{"formula": "HfPdGa", "sg": "P-62c", "xc": "r2SCAN", "remark": "metallic, and in good metals electrons carry most of the heat", "Wiedemann–Franz estimate of κe at T = 300 K [W/mK]": 3.4, "K/μ": 2.17, "longitudinal sound velocity vL [km s⁻¹]": 4.71, "speed of sound (transverse waves) [km s⁻¹]": 2.52, "average sound speed v_avg [km s⁻¹]": 2.81, "Debye temperature θD [K]": 325, "amorphous limit of the lattice thermal conductivity [W/mK]": 0.82}
{"formula": "Ca2MgPd3Sb4", "sg": "No. 115", "xc": "r2SCAN", "remark": "metallic, and in good metals electrons carry most of the heat", "K/μ": 3.84, "longitudinal sound velocity vL [km s⁻¹]": 3.96, "speed of sound (transverse waves) [km s⁻¹]": 1.74, "average sound speed v_avg [km s⁻¹]": 1.96, "Debye temperature θD [K]": 205, "amorphous limit of the lattice thermal conductivity [W/mK]": 0.51}
{"formula": "Fe(C4H4N8)(SCN)2·2H2O", "sg": "No. 2", "xc": "r2SCAN+rVV10 shifted to the HSE06 gap", "static refractive index n(0)": 2.07, "high-frequency dielectric constant": 4.27, "refractive index at 589 nm": 1.88, "optical birefringence (λ → ∞)": 0.557, "birefringence at a wavelength of 589 nm": 0.833, "threshold energy for direct absorption of 1 per micrometer [eV]": 1.90}
{"formula": "Hf4AgN2", "sg": "Cmcm", "xc": "r2SCAN", "atomic volume [Å3/atom]": 15}